{"compound": "VWSi4", "space_group": "P4/mmm", "method": "PET-MAD-S 1.6 (machine-learned potential)", "volume [Å³ per atom]": 12.8}
{"compound": "Ti4Pd3Pt", "space_group": "Fmm2", "method": "PET-OMAD-S (machine-learned potential)", "volume [Å³ per atom]": 15.0}
{"compound": "Zr2Ti3O5", "space_group": "C2/m", "method": "MACE-MPA-0 (machine-learned potential)", "volume [Å³ per atom]": 12.2}
{"compound": "BaSr5Pd4Cd4", "space_group": "C2", "method": "DFT-PBEsol", "remark": "doubtful: it relaxed to a cell whose proportions differ from the given one's by over 8%", "volume [Å³ per atom]": 28.4}
{"compound": "Cs3PSe2S", "space_group": "Cm", "method": "DFT-r2SCAN", "volume [Å³ per atom]": 37.0}
{"compound": "HfTiTaPd", "space_group": "P4mm", "method": "DFT-PBEsol", "volume [Å³ per atom]": 17.2}
{"compound": "Al2AsSb", "space_group": "Pmc21", "method": "optB88-vdW", "volume [Å³ per atom]": 27.1}
{"compound": "NaLi3Be4Sb4", "space_group": "I4mm", "method": "DFT-HSE06", "volume [Å³ per atom]": 18.9}
{"compound": "CdBe2Se3", "space_group": "Cc", "method": "DFT-PBEsol", "volume [Å³ per atom]": 20.1}
{"compound": "Tl2HgSe2", "space_group": "Pbam", "method": "DFT-r2SCAN", "volume [Å³ per atom]": 31.4}
{"compound": "Be3ZnSeTe3", "space_group": "Pmm2", "method": "DFT-r2SCAN", "volume [Å³ per atom]": 22.5}
{"compound": "Ce3Pt4Ge2Si2", "space_group": "Immm", "method": "MACE-MPA-0 (machine-learned potential)", "volume [Å³ per atom]": 20.0}